PBE+D3(BJ) run on CuI [P3m1], Te substituting for I (site 3 of 6), 1 in 18 (remark: doubtful) finished: unit cell dimension c = 21.23 Å, doped-site bond distance d_avg, averaged over the 4 nearest neighbours = 2.557 Å
WC run on β-ZrSi(010) [Cmcm], 19.9 Å thick film finished: work function Φ = 3.27 eV
HSE06 hybrid DFT run on Al3GaTe2SeS, sheet (remark: doubtful) finished: E_vac − E_CBM = 3.39 eV
HSE06@PBE run on In5Al2P7 [Cm] finished: computed maximum gap around the Fermi energy = 1.873 eV, computed energy of the lowest unoccupied state relative to the highest occupied state = 1.873 eV